Calculated properties

compound & system & theory & remark & result \\
\hline
a-Al$_2$O$_3$ slab with 7.2 surface OH per nm² & 3-hexyne adsorbed, in-plane cell area 1.11 nm², pressure of the gas 10 Pa & transition-state theory on optB88-vdW//r2SCAN+rVV10 & not checked against measurements; includes a surface proton's move; one patch of a glass that a learned potential made; the slab has a lower form & log10 of the equilibrium fractional coverage by the intact molecule, ignoring reactions (250 °C) -5.0 \\
a-SiO$_2$ slab with 4.1 surface OH per nm² & tricarbonyl(trimethylenemethane)ruthenium adsorbed on a full inhibitor layer of butylphosphonic acid (bound by BuPO3H2 + OH* → PC4H10O3* + H2O; 3.4 per nm²), less one molecule per cell,, in-plane cell area 1.45 nm², pressure of the gas 10 Pa & transition-state theory on optB88-vdW//r2SCAN+rVV10 & not checked against measurements; one patch of a glass that a learned potential made; the slab has a lower form; with estimated vibrations & log10 of the equilibrium fractional coverage by the intact molecule, ignoring reactions (250 °C) -5.3 \\
a-HfO$_2$ slab with 6.7 surface OH per nm² & (cyclopentadienyl)tris(dimethylamido)hafnium adsorbed on a full inhibitor layer of CF3COOH (bound by CF3COOH + OH* → C2O2F3* + H2O; 4.2 per nm²), in-plane cell area 1.19 nm², pressure of the gas 10 Pa & transition-state theory on rev-vdW-DF2//r2SCAN+rVV10 & not checked against measurements; one patch of a glass that a learned potential made; with estimated vibrations & log10 of the equilibrium fractional coverage by the intact molecule, ignoring reactions (250 °C) -10.8 \\
Si(110), with one H on each top Si atom & Si2H6 adsorbed, 1.25 nm² cell, gas at 10 Pa & transition-state theory on r2SCAN+rVV10 & not checked against measurements & log10 of the equilibrium fractional coverage by the intact molecule, ignoring reactions (250 °C) -9.2 \\
Ru (0001), bare & tricarbonyl(trimethylenemethane)ruthenium adsorbed on a full inhibitor layer of trimethoxy(propyl)silane (bound by Si(nPr)(OMe)3 → SiC6H15O3* + ½ H2; 1.9 per nm²), in-plane cell area 1.57 nm², pressure of the gas 10 Pa & transition-state theory on r2SCAN+rVV10 & not checked against measurements; with estimated vibrations & log10 of the equilibrium fractional coverage by the intact molecule, ignoring reactions (250 °C) -9.2 \\
TiN(111), with a full layer of O in the places of the next N, and H on one O in three & WF6 adsorbed, 0.93 nm² cell, gas at 10 Pa & transition-state theory on optB88-vdW//r2SCAN+rVV10 & not checked against measurements; crowded by its periodic images; the adsorbed molecule is an ion & log10 of the equilibrium fractional coverage by the intact molecule, ignoring reactions (250 °C) -3.2 \\
amorphous TiO2 with 4.1 OH per nm² & MoO2Cl2 adsorbed on a full inhibitor layer of trimethoxy(propyl)silane (bound by Si(nPr)(OMe)3 + H* → SiC5H13O2* + CH4O; 2.0 per nm²), less one molecule per cell,, 1.46 nm² cell, gas at 10 Pa & transition-state theory on ωB97M-V//r2SCAN+rVV10 & not checked against measurements; one patch of a glass that a learned potential made; with estimated vibrations & log10 of the equilibrium fractional coverage by the intact molecule, ignoring reactions (400 °C) -3.7 \\
W (110), bare & tetrakis(dimethylamido)hafnium adsorbed on a full inhibitor layer of trimethoxy(phenyl)silane (bound by SiPh(OMe)3 → SiC9H13O3* + ½ H2; 1.3 per nm²), in-plane cell area 1.48 nm², pressure of the gas 10 Pa & transition-state theory on r2SCAN+rVV10 & not checked against measurements; with estimated vibrations & log10 of the equilibrium fractional coverage by the intact molecule, ignoring reactions (250 °C) -5.6 \\
Mo (110), bare & H2O adsorbed on a full inhibitor layer of trimethoxy(propyl)silane (bound by Si(nPr)(OMe)3 → SiC5H13O2* + CH2O* + ½ H2; 2.0 per nm²), in-plane cell area 1.54 nm², pressure of the gas 10 Pa & transition-state theory on rev-vdW-DF2//r2SCAN+rVV10 & r2SCAN+rVV10 missed its lab check on layers' densities and losses & log10 of the equilibrium fractional coverage by the intact molecule, ignoring reactions (250 °C) -8.3 \\
non-crystalline Si$_3$N$_4$ with 4.3 surface NH$_2$ and 4.3 surface NH per square nanometer & MoCl5 adsorbed on a full inhibitor layer of 1,2-ethanedithiol (bound by ethanedithiol + NH2* → C2H5S2* + NH3; 3.4 per nm²), in-plane cell area 1.16 nm², pressure of the gas 10 Pa & transition-state theory on HSE06-D3(BJ)//r2SCAN+rVV10 & not checked against measurements; one patch of a glass that a learned potential made; the reference layer relaxed to a lower form; the slab has a lower form; with estimated vibrations & log10 of the equilibrium fractional coverage by the intact molecule, ignoring reactions (400 °C) -5.1 \\
Cu (111), bare & 1-octanethiol adsorbed, in-plane cell area 1.48 nm², pressure of the gas 10 Pa & transition-state theory on r2SCAN+rVV10 & - & log10 of the equilibrium fractional coverage by the intact molecule, ignoring reactions (250 °C) -0.1 \\
Cu$_2$O(100) model of the Cu native oxide, with 5.6 bridging OH sites per nm² & MoCl5 adsorbed on a full inhibitor layer of ethanol (bound by EtOH + OH* → C2H5O* + H2O; 5.6 per nm²), less one molecule per cell,, in-plane cell area 1.43 nm², pressure of the gas 10 Pa & transition-state theory on rev-vdW-DF2//r2SCAN+rVV10 & not checked against measurements; with estimated vibrations & log10 of the equilibrium fractional coverage by the intact molecule, ignoring reactions (400 °C) -5.5 \\
W native oxide, modeled as a-WO$_3$ with 4.1 OH/nm² & trimethoxy(propyl)silane adsorbed, in-plane cell area 1.46 nm², pressure of the gas 10 Pa & transition-state theory on rev-vdW-DF2//r2SCAN+rVV10 & not checked against measurements; one patch of a glass that a learned potential made & log10 of the equilibrium fractional coverage by the intact molecule, ignoring reactions (250 °C) -5.8 \\
clean (010) surface of orthorhombic NiSi (Pnma, b < a and b < c) & tricarbonyl(trimethylenemethane)ruthenium adsorbed on a full inhibitor layer of (dimethylamino)trimethylsilane (bound by SiMe3(NMe2) → SiC5H14N* + ½ H2; 0.9 per nm²), in-plane cell area 1.13 nm², pressure of the gas 10 Pa & transition-state theory on r2SCAN+rVV10 & not checked against measurements; the slab has a lower form; with estimated vibrations & log10 of the equilibrium fractional coverage by the intact molecule, ignoring reactions (250 °C) -4.3 \\
hydroxylated ZrO$_2$($\bar{1}$11) in the monoclinic phase, with 4.5 bridging OH/nm² & bis(cyclopentadienyl)ruthenium adsorbed, in-plane cell area 1.33 nm², pressure of the gas 10 Pa & transition-state theory on rev-vdW-DF2//r2SCAN+rVV10 & not checked against measurements & log10 of the equilibrium fractional coverage by the intact molecule, ignoring reactions (250 °C) -6.8 \\
a-Ta$_2$O$_5$ slab with 4.7 surface OH per nm² & MoOF4 adsorbed, in-plane cell area 1.27 nm², pressure of the gas 10 Pa & transition-state theory on optB88-vdW//r2SCAN+rVV10 & not checked against measurements; includes a surface proton's move; one patch of a glass that a learned potential made; the slab has a lower form & log10 of the equilibrium fractional coverage by the intact molecule, ignoring reactions (250 °C) 0.0 \\